Simulation summary

CoFe3La2As2N2 [Cm] / PBEsol+DMFT / largest lasting moment of a d shell in the paramagnet: 0.904 μB / largest instantaneous moment of a d shell: 2.006 μB / mass enhancement of the quasiparticles: 1.739